According to GGA-PBEsol, Ti$_{5}$Co$_{11}$ (P4mm, tetragonal) has a net magnetization of 0.41 μB/atom.

At the LAK level, MnCoSn2 (Fm-3m) (-2.4% biaxial strain in the (111) plane, other dimensions held) (remark: not the ground state) shows a net magnetization of 0.89 μB/atom.

At the MACE-MPA-0 (machine-learned potential) level, Sn4SiGe5 (Imm2) shows a formation energy per atom of 0.07 eV atom⁻¹.

According to PET-OMat-S (machine-learned potential), SbBN$_{2}$ (R3m, rhombohedral) has a lowest zone-center optical phonon frequency (negative if imaginary) of 182.6 cm⁻¹.

According to LAK, Cs$_{2}$SnPbCl$_{3}$Br$_{3}$ (Pm, monoclinic) (at 3 GPa) has an electron band mass of 0.22 m_e.

At the RPBE+D3(BJ) level, Al$_{4}$AsPSb$_{2}$ (Pm, monoclinic) (at 1.5 GPa) shows a calculated E$_{g}$^dir of 0.839 eV.

At the PET-MAD-S 1.6 (machine-learned potential) level, Pt$_{3}$Cd (Pm-3m, cubic) shows a bulk modulus of 180 GPa.

According to SevenNet-0+D3(BJ) (machine-learned potential), Sc2GaAlO6 (R3) has a formation energy per atom of -3.07 eV atom⁻¹.

At the GGA-PBEsol level, cristobalite-like GeSe$_{2}$ (I-42d, tetragonal) shows an orientationally averaged effective hole mass (harmonic average) of 0.381 m_e.

According to CHGNet 0.3.0+D3(BJ) (machine-learned potential), La4Ti3O12 (R-3) (-1.5% biaxial strain in the (0001) plane) has an energy relative to the unstrained structure of 4.809 meV atom⁻¹ and a half-trace of the in-plane stress tensor (compression negative) of -4.229 GPa.

At the MACE-MPA-0 (machine-learned potential) level, BiSbAs2O10 (P-1) (+1% biaxial strain in the (100) plane) shows an energy relative to the unstrained structure of 1.135 meV atom⁻¹ and a half-trace of the in-plane stress tensor (compression negative) of 1.220 GPa.

According to PET-OMAD-S (machine-learned potential), WNb2 (P-3m1) (+1% biaxial strain in the (0001) plane) has a lowest zone-center optical phonon frequency (negative if imaginary) of 123.4 cm⁻¹.

At the r²SCAN level, CoNiGeSi (Pm) shows a V/N of 12.4 Å^3/atom.

At the MACE-MPA-0 (machine-learned potential) level, Cr$_{5}$Te$_{8}$ (C2/m, monoclinic) (+1% biaxial strain in the (001) plane) (remark: doubtful: it relaxed to a cell whose proportions differ from the given one's by over 8%) shows an energy relative to the unstrained structure of 1.219 meV atom⁻¹ and a half-trace of the in-plane stress tensor (compression negative) of 0.744 GPa.

At the GFN1-xTB (tight binding) level, Ge$_{5}$C$_{3}$ (P-43m, cubic) shows a theoretical Vickers hardness (H$_{v}$, empirical model) of 10.29 GPa, a longitudinal acoustic velocity (polycrystalline average) of 6.252 km/s, a S-wave velocity of the polycrystalline material of 3.549 km/s and a Debye temperature Θ$_{D}$ from the average sound velocity of 473.1 K.

At the GGA-PBEsol level, Ga$_{3}$Al$_{2}$As$_{5}$ (R3m, rhombohedral) shows a formation energy per atom of -0.36 eV atom⁻¹.

At the r²SCAN level, L12 Au$_{3}$Ag (Pm-3m, cubic) shows a density of states within about 0.2 eV of the Fermi energy of 0.262 states/eV per atom, a polycrystalline shear modulus in the Voigt-Reuss-Hill approximation of 24.84 GPa, an aggregate Young's modulus Y (VRH) of 70.37 GPa, an elastic stiffness c11 of 159.9 GPa, an elastic stiffness c12 of 130.8 GPa and an elastic stiffness c44 of 35.51 GPa.

At the PBE+U level, Pb$_{2}$HfTiS$_{6}$ (Pmm2, orthorhombic) (remark: doubtful) shows an electron band mass of 0.56 m_e.

At the GGA-PBEsol level, 8H-ZnS shows a calculated E$_{g}$^dir of 2.024 eV. When it is measured, the band gap is 3.83 eV (8H).

According to GGA-PBEsol, CsFe$_{2}$SiAs (I4mm, tetragonal) has a V/N of 20.8 Å^3/atom.

According to GGA-PBE, defect chalcopyrite ZnGa$_{2}$Se$_{4}$ (+3% biaxial strain in the (001) plane, other dimensions held) (remark: doubtful) has a low-frequency dielectric constant of 11.4.

According to GGA-PBEsol, Ta$_{5}$VN$_{6}$ (Cm, monoclinic) has a V/N of 10.9 Å^3/atom.

According to MEAM (force field), Mn$_{2}$Co$_{3}$Ni$_{3}$ (P-4m2, tetragonal) (+2% uniaxial strain along [001]) has a V/N of 11.3 Å^3/atom.

At the GGA-PBEsol level, Ga$_{6}$Se$_{7}$ (P2$_{1}$/m, monoclinic) (+1.5% biaxial strain in the (001) plane) shows a lattice parameter a of 8.916 Å, a unit-cell parameter b of 3.883 Å, a cell parameter along the c axis of 16.37 Å, a density ρ of 5.785 g/cm3, an average nearest-neighbour interatomic distance of 2.546 Å and a longest Se–neighbour distance in the first coordination sphere of 2.780 Å.